Within HSE06 + transition-state theory with r2SCAN prefactors, a single O₂ molecule in an interstitial position in amorphous 1:2 In-Ga oxide (mean over sites beside voids) (remark: a learned potential made the glass; not checked against measurements; it may sooner change its charge at most sites; a lower hop is often missed; one hop doesn't show how mobile it is) is found to have a decimal logarithm of the lowest-barrier O₂ hopping rate per second at 100 °C, charge 0 of -9.3, a decimal logarithm of the lowest-barrier O₂ hopping rate per second at 250 °C, charge 0 of -3.2 and a decimal logarithm of the lowest-barrier O₂ hopping rate per second at 400 °C, charge 0 of 0.2.
Within r2SCAN + transition-state theory, substitutional F at the O site in a-InGaZnO with In:Ga:Zn = 3:2:1 (mean over sites) (remark: a learned potential made the glass; not checked against measurements; a lower hop is often missed; one hop doesn't show how mobile it is) is found to have a log10 ν for the lowest-barrier F move to another site, ν in s⁻¹, q = +1, at 100 °C of -6.9, a log10 ν for the lowest-barrier F move to another site, ν in s⁻¹, q = +1, at 250 °C of -1.2 and a log10 ν for the lowest-barrier F move to another site, ν in s⁻¹, q = +1, at 400 °C of 2.0.
an O vacancy holding one H in amorphous In-W oxide (In:W = 14:1) (mean over sites) was studied in HSE06 + transition-state theory with r2SCAN prefactors (remark: a learned potential made the glass; not checked against measurements; only 4 of 12 sites gave a value; in r2SCAN it would probably ionise first at some sites), where its log10 of the lowest-barrier hop's rate per second (charge +1, the O about the H rearrange, at 100 °C) equals 6.7, its log10 of the lowest-barrier hop's rate per second (charge +1, the O about the H rearrange, at 250 °C) equals 8.5 and its log10 of the lowest-barrier hop's rate per second (charge +1, the O about the H rearrange, at 400 °C) equals 9.6.
Within r2SCAN + transition-state theory, interstitial H in amorphous In-Zn-O with an In/Zn atomic ratio of 1/1 (mean over sites) (remark: a learned potential made the glass; not checked against measurements; leaves out hops that are too fast for the theory, which lowers the mean) is found to have a log₁₀ Γ (Γ in s⁻¹), minimum-barrier O-to-O proton hop, charge +1, T = 400 °C of 8.3.
Within HISS + transition-state theory with r2SCAN prefactors, interstitial O in amorphous In-Ga-Zn oxide (In:Ga:Zn = 2:1:1) (mean over sites) (remark: a learned potential made the glass; not checked against measurements; it may sooner change its charge at most sites; a lower hop is often missed) is found to have a log10 of the per-second rate at which the O–O bond moves to another pair of O by its lowest-barrier path, charge state 0, at 100 °C of -9.8, a log10 of the per-second rate at which the O–O bond moves to another pair of O by its lowest-barrier path, charge state 0, at 250 °C of -3.3 and a log10 of the per-second rate at which the O–O bond moves to another pair of O by its lowest-barrier path, charge state 0, at 400 °C of 0.4.
Within HSE06 + transition-state theory with r2SCAN prefactors, interstitial F in amorphous Ga-Zn oxide (Ga:Zn = 2:1) (mean over sites) (remark: a learned potential made the glass; not checked against measurements; a lower hop is often missed; one hop doesn't show how mobile it is; leaves out hops that are too fast for the theory, which lowers the mean) is found to have a log10 ν for the lowest-barrier F move to another site, ν in s⁻¹, q = -1, at 100 °C of 2.4, a log10 ν for the lowest-barrier F move to another site, ν in s⁻¹, q = -1, at 250 °C of 5.3 and a log10 ν for the lowest-barrier F move to another site, ν in s⁻¹, q = -1, at 400 °C of 6.9.
Within HISS + transition-state theory with r2SCAN prefactors, an interstitial N2 molecule in amorphous InGaZnO4 of low density (5.24 g/cm³) (mean over sites beside voids) (remark: a learned potential made the glass; not checked against measurements; a lower hop is often missed; one hop doesn't show how mobile it is) is found to have a decimal logarithm of the lowest-barrier N₂ hopping rate per second at 100 °C, charge 0 of -13.6, a decimal logarithm of the lowest-barrier N₂ hopping rate per second at 250 °C, charge 0 of -6.4 and a decimal logarithm of the lowest-barrier N₂ hopping rate per second at 400 °C, charge 0 of -2.4.
Cl on O's site in amorphous In-Ga-Zn oxide (In:Ga:Zn = 5:1:6) (mean over sites) was studied in HISS + transition-state theory with r2SCAN prefactors (remark: a learned potential made the glass; not checked against measurements; a lower hop is often missed; one hop doesn't show how mobile it is), where its log10 ν for the lowest-barrier Cl move to another site, ν in s⁻¹, q = +1, at 100 °C equals -8.0, its log10 ν for the lowest-barrier Cl move to another site, ν in s⁻¹, q = +1, at 250 °C equals -2.0 and its log10 ν for the lowest-barrier Cl move to another site, ν in s⁻¹, q = +1, at 400 °C equals 1.4.
interstitial H in a non-crystalline In-Ga-Zn mixed oxide (In:Ga:Zn = 3:1:1 by moles of metal) (mean over sites) was studied in r2SCAN + transition-state theory (remark: a learned potential made the glass; not checked against measurements; in r2SCAN it would probably ionise first at some sites; leaves out hops that are too fast for the theory, which lowers the mean), where its log10(k/s⁻¹) of the lowest-barrier metal-to-metal H hop at 250 °C, q = -1 equals 6.0 and its log10(k/s⁻¹) of the lowest-barrier metal-to-metal H hop at 400 °C, q = -1 equals 7.6.
Within HSE06 (relaxed in HSE06) + transition-state theory with r2SCAN prefactors, F_O in amorphous In-Ga oxide (In:Ga = 1:5) (mean over sites) (remark: a learned potential made the glass; not checked against measurements; a lower hop is often missed; one hop doesn't show how mobile it is) is found to have a log10 ν for the lowest-barrier F move to another site, ν in s⁻¹, q = +1, at 100 °C of -5.8, a log10 ν for the lowest-barrier F move to another site, ν in s⁻¹, q = +1, at 250 °C of -0.4 and a log10 ν for the lowest-barrier F move to another site, ν in s⁻¹, q = +1, at 400 °C of 2.5.
Within HSE06 + transition-state theory with r2SCAN prefactors, substitutional F at the O site in a-InGaZnO with In:Ga:Zn = 1:3:2 (mean over sites) (remark: a learned potential made the glass; not checked against measurements; a lower hop is often missed; one hop doesn't show how mobile it is) is found to have a log10 ν for the lowest-barrier F move to another site, ν in s⁻¹, q = +1, at 100 °C of -9.3, a log10 ν for the lowest-barrier F move to another site, ν in s⁻¹, q = +1, at 250 °C of -3.0 and a log10 ν for the lowest-barrier F move to another site, ν in s⁻¹, q = +1, at 400 °C of 0.5.